Simulation summary

According to r²SCAN with HSE06 band edges, a substitutional Nb impurity at the W site in TmAcWO$_6$ (#149) (in the growth that favours it most) has a charge-state 0 formation energy (E$_F$ at the VB maximum) of 1.61 eV and a charge-state -1 formation energy (E$_F$ at the VB maximum) of 2.70 eV.
At the r²SCAN+SOC level, conduction electrons in Ca$_2$B$_2$O$_5$ (#14) shows a S (900 K, doping 1e+20 cm⁻³) of -175 μV K⁻¹.
According to r²SCAN with HSE06 band edges, Hf on Lu's site in Lu(SeO3)F (P21/m) (in the growth that favours it most) has a defect formation enthalpy with the Fermi energy at midgap of 1.12 eV.
At the r²SCAN+U level, La3Ni2O6 (I4/mmm) shows a Ni–O nearest-neighbor distance of 2.03 Å and a La–O nearest-neighbor distance of 2.38 Å.
According to HSE06, Ni6Co3S8 (Imm2) has a calculated band gap of 0.47 eV.
According to r²SCAN+SOC, VFe$_4$Ge (#12) has a V orbital magnetic moment (spin quantization axis along [103]) of -0.025 μB.
According to r²SCAN+SOC, CoPt$_8$Cu$_2$ (#12) has a m$_{orb}$(Co) for M ∥ b of 0.025 μB, a cobalt orbital moment m$_{orb}$ for the [0.19 0 1] spin direction of 0.034 μB and a copper orbital moment m$_{orb}$ for the [0.19 0 1] spin direction of -0.002 μB.
According to r²SCAN+SOC, electrons in HfCuSiAs (P4/nmm) (remark: The undoped crystal's own electrons and holes change the coefficient by 10 μV/K or more up to 10²¹ per cm³ at 300 K, up to 10²¹ at 600 K and up to 10²¹ at 900 K, and the second set's often at heavier doping and lower temperature too. Those values hang on the overlap, and on giving electrons and holes the same relaxation time. r2SCAN can close a real gap) has a S (300 K, doping 1e+18 cm⁻³) of -5 μV K⁻¹, a S (300 K, doping 1e+19 cm⁻³) of -5 μV K⁻¹, a S (300 K, doping 1e+20 cm⁻³) of -5 μV K⁻¹ and a S (300 K, doping 1e+21 cm⁻³) of -3 μV K⁻¹.
At the r2SCAN level, beta-Cu$_2$V$_2$O$_7$ (#15) (at 300 K) shows a percent 4-phonon contribution to τ⁻¹ of heat-carrying phonons of 14 and a Wigner coherence term as a percentage of total κ$_L$ of 19.
At the r²SCAN+U level, NiSeO$_3$·2H$_2$O (#14) (at 300 K) shows a percent 4-phonon contribution to τ⁻¹ of heat-carrying phonons of 7 and a Wigner coherence term as a percentage of total κ$_L$ of 13.
According to r2SCAN, the 193Ir Mössbauer spectrum of Na2AcIrO6 (P21/c) has a quadrupolar splitting for Ir of 2.21 mm/s, a V$_{zz}$(Ir) of 13.1 ×10²¹ V/m² and a (V$_{xx}$ − V$_{yy}$)/V$_{zz}$ at the Ir site of 0.78.
At the r²SCAN with HSE06 band edges level, Ti on Hf's site in monoclinic HfO2 (P21/c) (remark: further charges may be stable; this method failed its lab check on such levels) shows a charge-state transition level (2-/-) under the CBM of 0.57 eV.
According to r2SCAN, RbEuTiO$_4$ (#129) has a μ_0M_s of 0.70 T.
At the HSE06+SOC level, the junction between In$_x$Al$_{1-x}$P (x = 0.4375) and AlAs$_{1-x}$P$_x$ (x = 0.3125) (substrate: GaAs(001)) shows an electron barrier from In$_{0.4375}$Al$_{0.5625}$P into AlAs$_{0.6875}$P$_{0.3125}$ of -0.159 eV.
According to r²SCAN+SOC, CsGdTe4 (P4/nbm) has a Te orbital magnetic moment (spin quantization axis along [110]) of 0.001 μB and a Te orbital magnetic moment (spin quantization axis along [1 $\bar{1}$ 0]) of 0.004 μB.
According to r2SCAN, Y$_2$AuGe$_2$ (#127) has a V$_{zz}$(Au) of -3.19 ×10²¹ V/m², a (V$_{xx}$ − V$_{yy}$)/V$_{zz}$ at the Au site of 0.00, an abs(C$_Q$) for Au of 42.2 MHz and an Au NQR frequency ν$_{NQR}$ (highest line) of 21.1 MHz.